[PBEsol] rhombohedral WMoN [R3m], at 1.5 GPa: lattice constant a = 2.871 Å, lattice constant c = 14.89 Å, density = 13.77 g/cm³, mean distance to the nearest neighbour = 2.138 Å, shortest distance from Mo to its first shell of neighbours = 2.138 Å, longest distance from Mo to its first shell of neighbours = 2.138 Å
[PBE] Y2Ni3Si5 [Ibam]: net moment = 0.00 μB/atom
[rev-vdW-DF2] hexagonal MoVSe4 [P-6m2], cell parameters taken from MoVS4: net moment = 0.06 μB/atom
[PBEsol] tetragonal RbAgO [P4/nmm], cell parameters taken from RbKO (remark: without LO-TO splitting): top optical phonon = 580 cm-1
[GFN1-xTB (tight binding)] orthorhombic ordered InP0.25As0.75 [Pmm2], ε_biax = +3.6% in the (001) plane, all other strains zero: energy relative to the unstrained cell = 24.28 meV/atom, mean in-plane stress, positive in tension = 3.594 GPa
[PBE] trigonal ordered MoS0.5SeTe0.5 [P3m1], ordered, space group P3m1, 4% unlike pairs (remark: doubtful: it includes the strain energy of another functional's geometry): energy of formation = -0.55 eV/atom
[GFN1-xTB (tight binding)] CuAu-ordered In0.5Ga0.5P [P-4m2]: volume = 24.1 Å³/atom
[PBE0] Mg4TiSiO8 [F-43m]: calculated band gap = 7.30 eV